Computed values

Mn2CoIrNi5 (Cm); DFT-LDA (remark: doubtful: it includes the strain energy of another functional's geometry); E_form 0.11 eV/atom
BeCl3Cs (C2/m, monoclinic), (110) surface plane, 7.0 Å film; HSE06 hybrid DFT; theoretical minimum vertical band gap 6.457 eV
AgCu3Ni (R3m, rhombohedral), (11-20) surface plane, 3.9 Å film; EAM (force field); E_surf 1.54 J m-2
Ba3NbO9SrTa (P3m1, trigonal); DFT (PBEsol); hole effective mass mh* harmonically averaged over directions 1.819 m_e; highest phonon frequency at q = 0 for the cell used in the calculation 828.1 cm⁻¹
Cd5STe4 (Cm), (010) surface, 9.0 Å film; DFT-LDA; ionization energy 5.60 eV
MoRu3Al2 (P4/mmm); DFT (PBEsol); elastic modulus C33 356.2 GPa; elastic modulus C44 136.6 GPa; Poisson's ratio from the Hill-averaged bulk and shear moduli 0.300; longitudinal wave speed cL in a polycrystal 6.529 km s⁻¹; isotropic aggregate VS 3.492 km s⁻¹; Debye temperature (elastic) 486.5 K
RbLiCd3O4 (Cm); DFT (PBEsol); lowest ω_opt(Γ) (< 0 if imaginary) 61.41 cm⁻¹
OSiY (R-3m, rhombohedral), (11-20) surface plane, 3.8 Å film; HISS; theoretical band gap 0.85 eV
MoNbTaW, (110)-cut slab, about 9 Å thick, with Co for the outermost Mo; r2SCAN meta-GGA; theoretical band gap 0.00 eV
bismuth diselenide (C2/m, monoclinic); rev-vdW-DF2; mean atomic volume 27.7 Å3/atom
Mg6Sr2Zn3 (P31m, trigonal), v(Mg)[0] (8-fold site), 33-atom cell, from the pure elements; PET-MAD-S 1.6 (machine-learned potential); E_form 0.71 eV
GeIr (Pnma, orthorhombic), (100) surface plane, 8.3 Å film; DFT (PBEsol); E_surf 2.36 J m-2
Cd3HgSe4 (Cm, monoclinic); DFT (PBEsol); mean atomic volume 28.3 Å3/atom
Ag2HgGeSSe3 (Cm), Bi substituting for Ge, 1 in 4; HSE06 hybrid DFT (remark: doubtful: it includes the strain energy of another functional's geometry); ΔE_sub 1.34 eV
AgCRuY2 (P4/mmm, tetragonal), B(C), 1 in 6; HSE06 hybrid DFT; density of states N(E) averaged over approximately EF ± 0.4 eV 0.404 states/eV per atom
α-elemental tantalum; rev-vdW-DF2; density of states N(E) averaged over approximately EF ± 0.4 eV 1.370 states/eV per atom